First-principles data

We ran r2SCAN + T-matrix and Boltzmann transport on N-site As in cubic BN (charge state +2, free-carrier scattering neglected) (remark: this method missed its lab check on dopants that give free carriers; the defect's scattering is probably a little low; rough, as its electronic state depends on the k-points; the force constants are rough) and found that its defect concentration giving Δκ$_{L}$/κ$_{L}$,0 = −10% at 300 K is 1.6e+18 cm⁻³ and its defect concentration giving Δκ$_{L}$/κ$_{L}$,0 = −50% at 300 K is 2.7e+19 cm⁻³.
When B-site C in cubic BP (neutral charge state with 1 unpaired electron) is calculated with r2SCAN + T-matrix and Boltzmann transport (remark: this method missed its lab check; leaves out scattering by the defect's spin or reorientation; sensitive to a small gap between the defect's levels), the defect concentration giving Δκ$_{L}$/κ$_{L}$,0 = −10% at 300 K is 6.6e+19 cm⁻³ and the defect concentration giving Δκ$_{L}$/κ$_{L}$,0 = −50% at 300 K is 8.8e+20 cm⁻³.
When C-site Pt in 4H-SiC (No. 186) (4H stacking, uncharged defect on the k site of the C sublattice, mean over directions) is calculated with r2SCAN + T-matrix and Boltzmann transport (remark: this method missed its lab check), the defect concentration giving Δκ$_{L}$/κ$_{L}$,0 = −10% at 300 K is 1.2e+18 cm⁻³ and the defect concentration giving Δκ$_{L}$/κ$_{L}$,0 = −50% at 300 K is 2.4e+19 cm⁻³.
We ran PBEsol (partly with r2SCAN force constants) + T-matrix and Boltzmann transport on Cl on As's site in zinc-blende GaAs (F-43m) (neutral, Cl relaxed off the site) (remark: the same calculation in r2SCAN missed its lab check; rough, as an atom is too loosely held to be harmonic) and found that its defect concentration giving Δκ$_{L}$/κ$_{L}$,0 = −10% at 300 K is 2.1e+18 cm⁻³ and its defect concentration giving Δκ$_{L}$/κ$_{L}$,0 = −50% at 300 K is 3.6e+19 cm⁻³.
When Al-site Ge in aluminum nitride (AlN) (direction-averaged, defect charge +1, carrier-phonon scattering not included) is calculated with HSE06 (partly with r2SCAN force constants) + T-matrix and Boltzmann transport (remark: the same calculation in r2SCAN missed its lab check on dopants that give free carriers; the defect's scattering is probably a little low), the defect concentration giving Δκ$_{L}$/κ$_{L}$,0 = −10% at 300 K is 9.1e+18 cm⁻³ and the defect concentration giving Δκ$_{L}$/κ$_{L}$,0 = −50% at 300 K is 1.4e+20 cm⁻³.
We ran PBEsol (partly with r2SCAN force constants) + T-matrix and Boltzmann transport on P-site H in indium phosphide (InP) (off-centre H configuration with q = +2, phonon–electron scattering omitted) (remark: the same calculation in r2SCAN missed its lab check on dopants that give free carriers; the defect's scattering is probably a little low) and found that its defect concentration giving Δκ$_{L}$/κ$_{L}$,0 = −10% at 300 K is 4.9e+17 cm⁻³ and its defect concentration giving Δκ$_{L}$/κ$_{L}$,0 = −50% at 300 K is 1.3e+19 cm⁻³.
We ran r2SCAN + T-matrix and Boltzmann transport on a substitutional Ti atom in Ge (zero net charge) (remark: this method missed its lab check) and found that its defect concentration giving Δκ$_{L}$/κ$_{L}$,0 = −10% at 300 K is 8.1e+18 cm⁻³ and its defect concentration giving Δκ$_{L}$/κ$_{L}$,0 = −50% at 300 K is 1.6e+20 cm⁻³.
We ran HSE06 (partly with r2SCAN force constants) + T-matrix and Boltzmann transport on V_In in bixbyite In$_{2}$O$_{3}$ (In site with S$_{6}$ symmetry, charge state -3, free-carrier scattering neglected) (remark: the same calculation in r2SCAN missed its lab check on dopants that give free carriers; the defect's scattering is probably a little low; a lower structure may have been missed; this charge state may not be the stable one) and found that its defect concentration giving Δκ$_{L}$/κ$_{L}$,0 = −10% at 300 K is 2.2e+19 cm⁻³ and its defect concentration giving Δκ$_{L}$/κ$_{L}$,0 = −50% at 300 K is 3.5e+20 cm⁻³.
We ran HSE06 (partly with r2SCAN force constants) + T-matrix and Boltzmann transport on Hf-site Al in monoclinic HfO$_{2}$ (No. 14) (direction-averaged, defect charge -1, carrier-phonon scattering not included) (remark: the same calculation in r2SCAN missed its lab check on dopants that give free carriers; the defect's scattering is probably a little low; the host's anharmonic force constants fit less well than usual) and found that its defect concentration giving Δκ$_{L}$/κ$_{L}$,0 = −10% at 300 K is 6e+19 cm⁻³ and its defect concentration giving Δκ$_{L}$/κ$_{L}$,0 = −50% at 300 K is 9.1e+20 cm⁻³.
We ran PBEsol (partly with r2SCAN force constants) + T-matrix and Boltzmann transport on Ga-site Sb in beta-Ga$_{2}$O$_{3}$ (No. 12) (Ga(oct) site, charge state 0, directional average) (remark: the same calculation in r2SCAN missed its lab check) and found that its defect concentration giving Δκ$_{L}$/κ$_{L}$,0 = −10% at 300 K is 2.3e+19 cm⁻³ and its defect concentration giving Δκ$_{L}$/κ$_{L}$,0 = −50% at 300 K is 4.2e+20 cm⁻³.
We ran r2SCAN + T-matrix and Boltzmann transport on In-site As in zinc indium gallium oxide (ZnInGaO$_{4}$) (No. 160) (ordered structure, charge state +2, phonon-carrier scattering neglected, directionally averaged) (remark: this method missed its lab check on dopants that give free carriers; the defect's scattering is probably a little low; the real, disordered material conducts heat much less well) and found that its defect concentration giving Δκ$_{L}$/κ$_{L}$,0 = −10% at 300 K is 6.5e+19 cm⁻³.
When interstitial Cu in magnesium oxide (MgO) (charge state +1, free-carrier scattering neglected) is calculated with HSE06 (partly with r2SCAN force constants) + T-matrix and Boltzmann transport (remark: the same calculation in r2SCAN missed its lab check on dopants that give free carriers; the defect's scattering is probably a little low; may not be converged in the phonon mesh; rough, as an atom is too loosely held to be harmonic), the defect concentration giving Δκ$_{L}$/κ$_{L}$,0 = −10% at 300 K is 1.1e+19 cm⁻³ and the defect concentration giving Δκ$_{L}$/κ$_{L}$,0 = −50% at 300 K is 1.8e+20 cm⁻³.
When interstitial Zn in β-Si$_{3}$N$_{4}$ (direction-averaged, defect charge +2, carrier-phonon scattering not included) is calculated with r2SCAN + T-matrix and Boltzmann transport (remark: this method missed its lab check on dopants that give free carriers; the defect's scattering is probably a little low; this method makes the pure crystal's conductivity far too high; a defect's relative effect may be much too large; rough, as an atom is too loosely held to be harmonic), the defect concentration giving Δκ$_{L}$/κ$_{L}$,0 = −10% at 300 K is 1.2e+19 cm⁻³ and the defect concentration giving Δκ$_{L}$/κ$_{L}$,0 = −50% at 300 K is 2.1e+20 cm⁻³.
We ran PBEsol (partly with r2SCAN force constants) + T-matrix and Boltzmann transport on Ga-site Cr in gallium nitride (GaN) (q = +1, S = 2/2, without phonon–carrier scattering, orientational average) (remark: the same calculation in r2SCAN missed its lab check on dopants that give free carriers; the defect's scattering is probably a little low; leaves out scattering by the defect's spin or reorientation; the change in the bonds probably reaches beyond the atoms calculated; from a small supercell, whose images affect the defect strongly) and found that its defect concentration giving Δκ$_{L}$/κ$_{L}$,0 = −10% at 300 K is 3.4e+19 cm⁻³ and its defect concentration giving Δκ$_{L}$/κ$_{L}$,0 = −50% at 300 K is 6.5e+20 cm⁻³.
We ran r2SCAN + T-matrix and Boltzmann transport on Al-site Be in zinc-blende AlP (charge state -1, free-carrier scattering neglected) (remark: this method missed its lab check on dopants that give free carriers; the defect's scattering is probably a little low) and found that its defect concentration giving Δκ$_{L}$/κ$_{L}$,0 = −10% at 300 K is 3.3e+19 cm⁻³ and its defect concentration giving Δκ$_{L}$/κ$_{L}$,0 = −50% at 300 K is 6.1e+20 cm⁻³.
We ran HSE06 (partly with r2SCAN force constants) + T-matrix and Boltzmann transport on Zn on Zr's site in monoclinic ZrO2 (P21/c) (charge -2, no free-carrier scattering, averaged over directions) (remark: the same calculation in r2SCAN missed its lab check on dopants that give free carriers; the defect's scattering is probably a little low; the host's anharmonic force constants fit less well than usual) and found that its defect concentration giving Δκ$_{L}$/κ$_{L}$,0 = −10% at 300 K is 3.6e+19 cm⁻³ and its defect concentration giving Δκ$_{L}$/κ$_{L}$,0 = −50% at 300 K is 6.3e+20 cm⁻³.